First-principles data

## CaInGe [P63/mmc]
HISS results
compression modulus: 47 GPa

## Pb4SnS4Se(010) surface [Cm, No. 8], 4.2 Å film
PET-OMat-S (machine-learned potential) results
surface energy per unit area: 0.15 J m-2

## MgAg2SnSe4 [I-42m, No. 121]
DFT (r2SCAN) results
unit-cell parameter a: 5.943 angstrom
c: 12.42 angstrom

## MoCo2(001) surface [Cmcm, No. 63], 6.1 Å film
DFT (PBEsol) results
electronic DOS in a window of about ±0.2 eV centered on the Fermi energy: 1.323 states/eV per atom
spin polarization near the Fermi level: -16.53 %
maximum local spin moment: 0.924 μ_B

## Ta2NiAl3 [R-3m, No. 166], Si_Al defect, 1 in 12
r²SCAN+SOC results
electronic DOS in a window of about ±0.4 eV centered on the Fermi energy: 0.457 states/eV per atom

## Zr4NS, (110)-oriented film, about 8 Å thick ({100} on the underlying tetragonal axes), with Te for the outermost S
DFT (PBEsol) results
electronic DOS in a window of about ±0.2 eV centered on the Fermi energy: 0.777 states/eV per atom

## CoSn2 (cobalt distannide), (100)-oriented film, about 13 Å thick, with Sc for the outermost Sn
DFT-LDA results
WF: 2.58 eV

## NaTi5Se8 [C2/m, No. 12], V_Se^{0} defect (site 4 of 4), 28-atom cell
GFN1-xTB (tight binding) results
electronic DOS in a window of about ±0.4 eV centered on the Fermi energy: 2.457 states/eV per atom

## SrRuAgP(100) surface [P4/nmm, No. 129], 7.9 Å film
DFT (r2SCAN) results
calculated energy gap: 0.00 eV

## NbMn4In [F-43m], neutral In-on-Nb antisite, 24-atom cell
PBEsol+DMFT results
maximum long-time d-shell magnetic moment in the paramagnetic phase: 3.189 μ_B
largest unscreened (instantaneous) d-shell local moment: 3.452 μ_B

## Cd2ZnSSe2(110) surface [Cmc2_1, No. 36], 18.6 Å film
DFT (r2SCAN) results
VBM depth below vacuum: 5.73 eV

## Li2TlMnBr6(100) surface [P-1, No. 2], 10.4 Å film
DFT (r2SCAN) results
maximum local spin moment: 3.903 μ_B

## ordered Cd0.8Zn0.2S0.8Te0.2 [I-4m2, No. 119], Se_S defect (next to 4 Cd), 1 in 12
DFT (r2SCAN) results
unit-cell parameter a: 4.194 angstrom
c: 29.64 angstrom
average of the 4 shortest interatomic distances from the doping site: 2.648 angstrom
relative variation of the volume per atom: 0.859 %

## Pt5PdGe2Si [Cm, No. 8], Pt_Ge^{0} defect, 27-atom cell, from the pure elements
DFT (PBEsol) results
defect formation enthalpy ΔH_f: 2.11 eV

## MoReS3Te [Pmn2_1, No. 31], two-dimensional (2D) nanosheet, 1 layer
r²SCAN+D3(BJ)-ATM results
formation energy per atom: -0.48 eV/atom

## TiSn3S3Se5 [Pm, No. 6], two-dimensional (2D) nanosheet, 2 layers
r²SCAN-L results
calculated minimum direct band gap: 0.512 eV

## orthorhombic BiAlO4 [Cmmm], neutral aluminum-on-bismuth antisite defect, 24-atom simulation cell
rMS-RPBEl results
total spin magnetic moment of the cell: 1.94 μ_B
maximum local spin moment: 0.623 μ_B

## L12 ZrAl3 [Pm-3m], Ta substituting for Zr, 1 in 8
DFT (r2SCAN) results
remark: doubtful
substitution energy: 1.35 eV

## YPd4Ga8 [C2/m]
DFT (r2SCAN) results
unit-cell parameter a: 10.34 angstrom
b-axis lattice constant: 8.739 angstrom
c: 5.528 angstrom

## Hf2RuSi2 [C2/m, No. 12], Co_Ru defect, 1 in 6
MACE-MPA-0 (machine-learned potential) results
substitution energy: 0.16 eV

## Ti2VSi2Ge(010) surface [Cmmm, No. 65], 10.7 Å film
vdW-DF-cx results
remark: doubtful: it includes the strain energy of another functional's geometry
surface energy per unit area: 1.42 J m-2

## ordered Ba0.5Sr0.5Ge [Pmc2_1, No. 26], Rb_Ba defect, 1 in 8
DFT (r2SCAN) results
substitution energy: 1.25 eV

## MgLa3AlS7 [P6_3, No. 173]
HSE12 results
calculated largest spacing between adjacent energy levels near the Fermi level: 3.662 eV
calculated occupied-unoccupied gap: 3.662 eV

## Au3Sn2Bi(010) surface [P2_1/m, No. 11], 4.2 Å film
WC results
remark: doubtful: it includes the strain energy of another functional's geometry
surface energy per unit area: 0.71 J m-2